First-principles data

| crystal | space group | system | theory | remark | result |
|---|---|---|---|---|---|
| gaseous Si(OEt)4 | - | name: tetraethoxysilane (TEOS) | binary-encounter-Bethe (BEB) theory on Hartree-Fock orbitals with an ωB97M-V threshold | not checked against measurements | electron-impact TICS at 100 eV 28.8 Å²; electron-impact TICS at 200 eV 23.7 Å²; electron-impact TICS at 500 eV 14.2 Å²; electron-impact TICS at 1000 eV 8.70 Å² |
| MgO | Fm-3m | Cu on Mg's site, charge -1, no free-carrier scattering, 1e20 defects/cm³ | r2SCAN + T-matrix and Boltzmann transport | this method missed its lab check on dopants that give free carriers; the defect's scattering is probably a little low | average phonon-defect scattering rate at 2 THz 1.3 ns⁻¹; average phonon-defect scattering rate at 3 THz 180 ns⁻¹; average phonon-defect scattering rate at 4 THz 52 ns⁻¹; average phonon-defect scattering rate at 6 THz 29 ns⁻¹; average phonon-defect scattering rate at 8 THz 69 ns⁻¹; average phonon-defect scattering rate at 12 THz 100 ns⁻¹ |
| 2H-MoS₂ | - | W incorporated on the Mo sublattice (W_Mo), 2H polytype, at the measured lattice, charge 0, atom: S with 1 W at 2.40 Å and 2 Mo at 2.41 Å, 2.4 Å from the defect | DFT-r2SCAN | - | S Bader charge q (ground state) -0.64 e; Bader charge difference Δq of S (defective minus pristine crystal) -0.02 e |
| N_O defect in a-In-Ga-Zn-O with a cation ratio of In:Ga:Zn = 1:4:1 | - | EF − E_CBM = 0, vs. ½N₂ and ½O₂ | DD-PBE0 | a learned potential made the glass; not checked against measurements, and a related check on crystals missed; a single hole may be bound too weakly | formation energy spread (1σ) over sites at charge 0 0.23 eV |
| amorphous ternary oxide containing gallium and zinc in a mole ratio of 1 to 2 | - | Zn atom (neighbours O at 1.96, 1.99, 2.01 and 2.04 Å; nearest metal Zn at 2.69 Å; 4.57 Å from the defect) at an O vacancy (charge +1; the missing O was bonded to 1 Ga and 2 Zn; nearest metals Zn at 1.4 Å, Ga at 1.8 Å, Zn at 3.0 Å, Zn at 3.3 Å and Ga at 3.4 Å) | HSE06 on r2SCAN geometries | not checked against measurements; a learned potential made the glass; the isotropic part lacks core polarization; this form is never the stable one in HSE06 | A_iso(⁶⁷Zn) 18.5 MHz; ⁶⁷Zn HFC tensor principal value of least magnitude 17.9 MHz; intermediate-magnitude principal component of the zinc-67 hyperfine interaction 18.0 MHz; principal ⁶⁷Zn hyperfine coupling constant of largest magnitude 19.6 MHz |
| gas-phase dissociative ionization e⁻ + RuCp(CO) → Ru(CO) + Cp⁺ + 2 e⁻ | - | - | PBE0-D3(BJ)//ωB97X-D3(BJ) | not checked against measurements | thermodynamic threshold (T = 0 K) 11.72 eV |
| o-Hf₀.₅Zr₀.₅O₂ (Pca2₁, polar) with 3.12% of O sites vacant and uncompensated | - | (111) film, equibiaxial strain -2%, one SQS realization, cell contents Hf₁₆Zr₁₆O₆₂ | r2SCAN+rVV10 | - | Z*(Hf), mean 5.29 e; Z*(Zr), mean 5.12 e; Z*(O), mean -2.69 e |
| OH-terminated α-cristobalite SiO₂(101) bearing 4.9 single Si–OH groups per square nanometer | - | surface O atom (bonded to H and Si, and to Ti of the adsorbate; level with the adsorbate-free surface's top heavy atom) beside intact adsorbed TiI4, coverage 0.61 × 10¹⁴ cm⁻² | r2SCAN+rVV10 | - | O–H bond length 0.97 Å; O–Si bond length 1.66 Å; substrate–adsorbate bond distance d(O–Ti) 2.26 Å |
| La₂O₃ | P-3m1 | A-type structure, in tension along [0001], other stresses relaxed | DFT-r2SCAN | not checked against measurements | critical engineering strain εc at peak tensile stress 15 % |
| DMA on clean Ta(110) | - | undissociated, 0.81 molecules/nm² | r2SCAN+rVV10 | this method missed its lab check | Ead (negative values indicate attraction to the surface) -1.44 eV |
| the gas-phase ion-pair formation e⁻ + WO2(NEtMe)2 → WO2(NEtMe)⁻ + NEtMe⁺ (rearranged) + e⁻ | - | - | r2SCAN-D4//ωB97X-D3(BJ) | not checked against measurements | thermodynamic threshold (T = 0 K) 7.50 eV |
| AlN | P63mc | Zn on Al's site at the inversion domain boundary of the type IDB* on (10-10), charge -1 | DFT-r2SCAN | - | Q_Bader(Zn), site nearest the fault plane 1.09 e; distance between zinc and its closest atom, for Zn on the site nearest the fault plane 1.979 Å; Bader charge of Zn far from the fault 1.10 e; distance between Zn and its closest neighboring atom, far from the fault 2.012 Å |
| amorphous InGaZnO₄ quenched at 270 K/ps | - | Zn atom (bonded to 4 O at 1.90 to 2.05 Å), defect-free quenched configuration #2 | LAK on r2SCAN geometries | such values missed their lab check; a learned potential made the glass | ⁶⁷Zn quadrupolar coupling constant C_Q -19.8 MHz |
| CHCHC adsorbed on the Si-precovered (16.2 nm⁻²), Co/Si-terminated (100) surface of CoSi | - | 1.17 nm² surface supercell | r2SCAN+rVV10//rev-vdW-DF2 | the same calculation in rev-vdW-DF2 missed its lab check on clean surfaces; the surface itself rearranges; the layer rearranges into a lower form than its reference; the layer is metastable; the slab's lower magnetic state isn't used | formation energy relative to CH₄(g) and H₂(g) 3.15 eV; change in adsorbate binding energy from the clean surface (positive = weakened, negative = strengthened) -0.87 eV |
| alpha-Al₂O₃ | R-3c | C incorporated on the O sublattice (C_O), q = +1, S = 1/2, approximately C1 symmetry | DD-PBE0 on HSE06 geometries | this charge is never the stable one | total spin-up minus spin-down population of the Al atoms 0.10 electrons; total spin-up minus spin-down population of the C atoms 0.69 electrons; total spin-up minus spin-down population of the O atoms 0.20 electrons |
| polar orthorhombic (Pca21) HfO2 with Ba on 3.12% of the cation sites and compensating vacancies on 1.56% of the O sites | - | clamped to the polar phase's (111) plane at +3% biaxial strain, in its own lowest orientation, one quasi-random Hf31BaO63 cell | DFT-PBEsol | not checked against measurements | total energy difference with respect to the Pca2_1 ferroelectric film 0.0 meV per formula unit |